1. a-InGaZnO₄ obtained at a quenching rate of 3 K ps⁻¹, O atom (bonded to 1 In and 2 Ga at 1.86 to 2.10 Å), pristine structure from quench run 7: r2SCAN with semicore states (remark: such values missed their lab check; a learned potential made the glass) nuclear quadrupole coupling constant C_Q of ¹⁷O 4.78 MHz